DFT-HSE06 run on MgO (magnesium oxide), defect pair of an oxygen-site vacancy and boron at the magnesium position (V_O–B_Mg), charge 0, spin 1/2, about Cs symmetry, nucleus: Mg with 5 O at 2.05 to 2.13 Å and 1 B at 2.48 Å, 2.48 Å from the atom with the most spin, mean of 2 alike (remark: the isotropic part lacks core polarization) finished: isotropic ²⁵Mg hyperfine coupling a = -9.31 MHz, axial ²⁵Mg hyperfine coupling b (A∥ = a + 2b) = -0.91 MHz